First-principles data

gaseous SiHBr2, name: dibromosilyl radical by PBE0-D3(BJ)//ωB97X-D3(BJ) => adiabatic ionization energy 7.72 eV
gaseous Re(OH)2, name: dihydroxorhenium by B2GP-PLYP-D3(BJ)//ωB97X-D3(BJ) (remark: not checked against measurements; a ground state's spin is unsure) => adiabatic ionization energy 7.48 eV, vertical electron affinity 0.51 eV
gaseous Mn(CO)5, name: pentacarbonylmanganese by PBE0-D3(BJ)//ωB97X-D3(BJ) => adiabatic ionization energy 7.58 eV
gaseous BMeF, name: fluoro(methyl)boron by CCSD(T)//ωB97X-D3(BJ) => adiabatic ionization energy 6.92 eV
gaseous SiHCl2, name: dichlorosilyl radical by ωB97M-V//ωB97X-D3(BJ) => adiabatic ionization energy 7.68 eV, adiabatic electron affinity 2.43 eV
gaseous ZrCl2Br2, name: dibromodichlorozirconium by r²SCAN-D4//ωB97X-D3(BJ) (remark: not checked against measurements) => adiabatic ionization energy 10.31 eV, vertical electron affinity 1.06 eV, adiabatic electron affinity 1.60 eV, anion vertical detachment energy 2.06 eV
gaseous CHBr2, name: dibromomethyl radical by B2GP-PLYP-D3(BJ)//ωB97X-D3(BJ) => adiabatic ionization energy 8.02 eV
gaseous BI, name: boron monoiodide by r²SCAN-D4//ωB97X-D3(BJ) => adiabatic ionization energy 8.90 eV
gaseous SiClI3, name: chlorotriiodosilane by r²SCAN-D4//ωB97X-D3(BJ) (remark: not checked against measurements) => adiabatic ionization energy (the cation is rearranged) 9.09 eV, vertical electron affinity 0.76 eV, adiabatic electron affinity 1.84 eV, anion vertical detachment energy 2.77 eV
gaseous AlH(iPr), name: hydrido(isopropyl)aluminium by ωB97M-V//ωB97X-D3(BJ) => adiabatic ionization energy 6.31 eV
gaseous CF3CH2CHF2, name: 1,1,1,3,3-pentafluoropropane by r²SCAN-D4//ωB97X-D3(BJ) (remark: the ion is at best metastable) => adiabatic ionization energy 11.60 eV
gaseous AlFI, name: fluoroiodoaluminium by r²SCAN-D4//ωB97X-D3(BJ) => adiabatic ionization energy 7.90 eV
gaseous AsHCl2, name: dichloroarsine by r²SCAN-D4//ωB97X-D3(BJ) (remark: not checked against measurements) => adiabatic ionization energy 9.87 eV, adiabatic electron affinity 1.83 eV, anion vertical detachment energy 3.68 eV
gaseous CH3CCl3, name: 1,1,1-trichloroethane by ωB97M-V//ωB97X-D3(BJ) (remark: not checked against measurements) => adiabatic ionization energy (the cation is in loosely held pieces) 10.56 eV, adiabatic electron affinity (the anion is in loosely held pieces) 0.84 eV
gaseous Cl2O, name: dichlorine monoxide by PBE0-D3(BJ)//ωB97X-D3(BJ) => adiabatic ionization energy 10.59 eV
gaseous ZnEt(NHMe2), name: (dimethylamine)(ethyl)zinc by ωB97M-V//ωB97X-D3(BJ) (remark: not checked against measurements) => adiabatic ionization energy 4.69 eV
gaseous AsH2(OtBu), name: (tert-butoxy)arsine by PBE0-D3(BJ)//ωB97X-D3(BJ) (remark: not checked against measurements; the ion is at best metastable) => adiabatic ionization energy 8.58 eV, adiabatic electron affinity -0.19 eV, anion vertical detachment energy 1.24 eV
gaseous GaMe3, name: trimethylgallium (TMGa) by B2GP-PLYP-D3(BJ)//ωB97X-D3(BJ) (remark: not checked against measurements) => adiabatic ionization energy 8.52 eV
gaseous CH2Ph, name: benzyl radical by ωB97M-V//ωB97X-D3(BJ) => adiabatic ionization energy 7.17 eV, adiabatic electron affinity 0.87 eV
gaseous MgF2, name: magnesium difluoride by r²SCAN-D4//ωB97X-D3(BJ) (remark: not checked against measurements) => adiabatic ionization energy 12.17 eV, vertical electron affinity 0.46 eV, adiabatic electron affinity 0.83 eV, anion vertical detachment energy 1.43 eV
gaseous NHCl2, name: dichloroamine by ωB97M-V//ωB97X-D3(BJ) (remark: not checked against measurements) => adiabatic ionization energy 9.48 eV, adiabatic electron affinity (the anion is in loosely held pieces) 2.26 eV, anion vertical detachment energy (the anion is in loosely held pieces) 4.32 eV
gaseous c-C3F6, name: hexafluorocyclopropane by PBE0-D3(BJ)//ωB97X-D3(BJ) (remark: not checked against measurements) => adiabatic ionization energy (the cation is rearranged) 9.87 eV, anion vertical detachment energy 1.98 eV
gaseous AuCl2, name: gold dichloride by CCSD(T)//ωB97X-D3(BJ) (remark: not checked against measurements; a ground state's spin is unsure) => adiabatic ionization energy 10.84 eV
gaseous SiHF(NsBu2), name: (di-sec-butylamido)fluorohydridosilicon by ωB97M-V//ωB97X-D3(BJ) (remark: not checked against measurements) => adiabatic ionization energy 5.99 eV